Calculated properties

formula, space group, system, theory, remark, integrated spin magnetization in the atom's Voronoi volume [electrons]
4H-SiC, P63mc, "B on C's site next to N on C's site, 4H polytype, charge +1, spin 1/2, on the hexagonal site of C and the quasi-cubic site of C, about C1 symmetry, nucleus: Si with 2 C at 1.87 Å, 1 N at 1.91 Å and 1 B at 1.92 Å, 1.92 Å from the atom with the most spin", DD-PBE0 on HSE06 geometries, -, 0.006
diamond cubic Si, "Fd-3m, #227", "C–Au defect pair (C_i–Au_Si), charge 0, spin 3/2, about Cs symmetry, nucleus: Si with 4 Si at 2.34 to 2.36 Å, 3.2 Å from the atom with the most spin, mean of 2 alike", PBEsol on HSE06 geometries, a state with opposed spins is lower; the ground state is unsure; not a gapped ground state in this method, 0.038
β-Si3N4, -, "O–O defect pair (O_i–O_N), charge 0, spin 1/2, on the N site with 3 Si at a mean 1.73 Å, about Cs symmetry, nucleus: Si with 4 N at 1.71 to 1.77 Å, 2.92 Å from the atom with the most spin, mean of 2 alike", PBEsol on HSE06 geometries, -, 0.003
monoclinic HfO2, -, "vacancy–In defect pair (V_O–In_Hf), charge -2, spin 1/2, on the O site with 3 Hf at a mean 2.08 Å, about C1 symmetry, nucleus: Hf with 7 O at 2.05 to 2.23 Å, 3.42 Å from the atom with the most spin", PBEsol on HSE06 geometries, -, 0.018